Zr4AuAs in P4/mcc; r²SCAN; quadrupole coupling size (Au) 154 MHz; highest NQR line (Au) 76.9 MHz
K2HgF6 in P-3m1; r²SCAN; quadrupole coupling size (Hg) 63.2 MHz; highest NQR line (Hg) 31.6 MHz
Zr2Ir3Ge in R-3m; r²SCAN; quadrupole coupling size (Ir) 298 MHz; highest NQR line (Ir) 160 MHz
C12H16AuNS in P-1; r2SCAN+rVV10; quadrupole coupling size (Au) 1017 MHz; highest NQR line (Au) 512 MHz
YAgAu2Al2 in P-3m1; r²SCAN; quadrupole coupling size (Au) 143 MHz; highest NQR line (Au) 71.6 MHz
La2Rh3Au4 in Fmmm; r²SCAN; quadrupole coupling size (Au) 278 MHz; highest NQR line (Au) 149 MHz
Yb2MgOsO6 in R-3; r²SCAN; quadrupole coupling size (Os) 141 MHz; highest NQR line (Os) 70.4 MHz
Sr2Au4Zn5 in Fmmm; r²SCAN; quadrupole coupling size (Au) 177 MHz; highest NQR line (Au) 88.8 MHz
BaPdAuGaSn in P4/nmm; r²SCAN; quadrupole coupling size (Au) 52.3 MHz; highest NQR line (Au) 26.1 MHz
RbHg2S2Br in P21/m; r2SCAN+rVV10; quadrupole coupling size (Hg) 656 MHz; highest NQR line (Hg) 329 MHz
CaAuAl in P4/nmm; r²SCAN; quadrupole coupling size (Au) 43.2 MHz; highest NQR line (Au) 21.6 MHz
BaIrAs2 in Cmcm; r²SCAN; quadrupole coupling size (Ir) 131 MHz; highest NQR line (Ir) 68.4 MHz
KOs2O8 in P-1; r2SCAN+rVV10; quadrupole coupling size (Os) 181 MHz; highest NQR line (Os) 92.4 MHz
Sr2NiAu in Amm2; r²SCAN; quadrupole coupling size (Au) 234 MHz; highest NQR line (Au) 130 MHz
Ti4CuAu in P4/mmm; r²SCAN; quadrupole coupling size (Au) 227 MHz; highest NQR line (Au) 114 MHz
Cu2AuGa in Pmmn; r²SCAN; quadrupole coupling size (Au) 140 MHz; highest NQR line (Au) 71.1 MHz
ZrIr4Ga3 in P4/mmm; r²SCAN; quadrupole coupling size (Ir) 208 MHz; highest NQR line (Ir) 109 MHz
Ni2Pd6Au in C2/m; r²SCAN; quadrupole coupling size (Au) 35.1 MHz; highest NQR line (Au) 18.5 MHz
K3NaOs2O8 in P-3m1; r²SCAN; quadrupole coupling size (Os) 98.1 MHz; highest NQR line (Os) 49.0 MHz
SrAu2Si in Cmcm; r²SCAN; quadrupole coupling size (Au) 291 MHz; highest NQR line (Au) 152 MHz
Ba8Ir2Au in C2/m; r²SCAN; quadrupole coupling size (Au) 104 MHz; highest NQR line (Au) 52.7 MHz
HfPd2Pt5 in Fmmm; r²SCAN; quadrupole coupling size (Pd) 9.56 MHz; highest NQR line (Pd) 2.62 MHz
Ni3AuBi8 in R-3; r²SCAN; quadrupole coupling size (Au) 105 MHz; highest NQR line (Au) 52.4 MHz
BaAuF4 in I4/mcm; r²SCAN; quadrupole coupling size (Au) 36.7 MHz; highest NQR line (Au) 18.7 MHz